amorphous indium gallium zinc oxide with an atomic ratio of In:Ga:Zn = 5:1:3, In atom (bonded to 5 O; 3.86 Å from the defect) at an O vacancy holding one H (charge +1; as H on metal; the missing O was bonded to 3 In and 1 Zn; nearest metals Zn at 1.8 Å, In at 2.2 Å, In at 2.3 Å, In at 2.5 Å and In at 3.6 Å); r2SCAN (remark: not checked against measurements; a learned potential made the glass; without the cell's charged background, about 0.2 eV higher per unit of positive charge; with the core hole its sign may differ); initial-state indium 1s core-electron binding energy minus its mean value in the film without defects 0.07 eV; initial-state chemical shift of the In 1s XPS binding energy from the same atom's defect-free value 0.01 eV
wurtzite BeO (P63mc), Zr on Be's site; r2SCAN; Zr–O nearest-neighbour bond length for charge -1 2.03 angstrom; magnitude of the Zr displacement from its lattice site for defect charge -1 0.48 angstrom; Zr–O nearest-neighbour bond length for charge -2 2.05 angstrom; magnitude of the Zr displacement from its lattice site for defect charge -2 0.51 angstrom; Zr–O nearest-neighbour bond length for charge -4 2.04 angstrom; magnitude of the Zr displacement from its lattice site for defect charge -4 0.38 angstrom
4H-SiC (P63mc), interstitial Ti, 4H polytype, charge 0, spin 1, about Cs symmetry, nucleus: Ti with 6 C at 2.13 to 2.36 Å and 6 Si at 2.20 to 2.46 Å, part of the defect and with the most spin; DD-PBE0 on HSE06 geometries (remark: transition-metal guests' couplings missed their lab check; the ground state is unsure; the orbital term is left out, and may be large); titanium-47 axial hyperfine parameter b, defined by A∥ = a + 2b -2.86 MHz
amorphous InGaZnO₄, O atom (bonded to 1 In, 1 Ga and 2 Zn; to 1 In, 1 Ga and 1 Zn without the defect; 2.62 Å from the defect) at interstitial H (charge -1; as H on metal; nearest metals Ga at 1.5 Å, Zn at 2.3 Å, Ga at 2.5 Å, Ga at 2.9 Å and Zn at 3.0 Å); LAK on r²SCAN geometries (remark: such values missed their lab check; a learned potential made the glass; the structure isn't a minimum in HSE06; usually not the lowest form at this charge); electric quadrupole coupling constant C_Q of the O-17 nucleus 1.74 MHz
c-silicon, Al_Si–Va_Si complex, charge 0, spin 1/2, about C2h symmetry, nucleus: Si with 3 Si at 2.36 to 2.40 Å and 1 Al at 2.77 Å, with the most spin, mean of 2 alike; PBEsol on HSE06 geometries (remark: sensitive to the k-mesh); Voronoi spin population of the atom 0.127 electrons
gas-phase dissociative ionization e⁻ + TiMeF2 → TiF2⁺ + CH3 + 2 e⁻; r²SCAN-D4//ωB97X-D3(BJ) (remark: not checked against measurements); Eth (thermochemical, 0 K) 10.56 eV
aqueous Si–N cleavage of the Si(OH)₃-NHSiH₃ cluster model of SiN_x with water as the reactant and H₃PO₄ as the promoter, microsolvated by 3 extra waters, 1 mol/L etchant, associative route; ωB97M-V/C-PCM//B3LYP-D4 (remark: this method missed its lab check; in ωB97M-V/SMD it lies below a neighboring minimum, so is no barrier from that side); G(TS2) − G(separated reactants) for H transfer at 25 °C 20.8 kJ/mol
alpha-aluminum oxide, Si_Al–Oᵢ complex, charge -1, atom: O with 4 Al at 1.86 to 1.97 Å and 3 O at 2.16 to 2.28 Å, part of the defect; r²SCAN ΔSCF (remark: such values missed their lab check); ΔEB(O 1s) relative to the perfect crystal -1.73 eV; initial-state term of ΔEB(O 1s) (defective minus perfect crystal) -1.73 eV; core-hole screening component of the oxygen 1s XPS chemical shift vs. the defect-free crystal 0.00 eV
gas-phase ion-pair formation e⁻ + SiMe2(OMe) → SiMe(OMe)⁺ + CH3⁻ + e⁻; PBE0-D3(BJ)//ωB97X-D3(BJ) (remark: not checked against measurements); Eth (thermochemical, 0 K) 10.17 eV
Os (P63/mmc), slip by 1/3[-1-123] on (11-22); RPBE on r²SCAN geometries (remark: not checked against measurements); unstable stacking fault energy γ_usf with relaxation only normal to the slip plane 2975 mJ/m²
intermediate in the aqueous cleavage of the Si-O bond of Si(CH3)(OH)2-OSiH3 (a cluster model of a low-k organosilicate) by HF2⁻, 3 further explicit waters, etchant at 1 mol/L, associative path; at this point: adduct; B3LYP-D4/C-PCM; Si-O bond distance (bond to the leaving group) 1.850 angstrom; silicon–fluorine distance in the new bond 1.750 angstrom; angle θ between the newly formed bond and the bond to the leaving group (LG) 174 degrees
non-resonant production of the fragment ion pair Zn⁺ + CF₃⁻ by electron impact on gaseous Zn(CF₃); r²SCAN-D4//ωB97X-D3(BJ) (remark: not checked against measurements); Eth (thermochemical, 0 K) 8.68 eV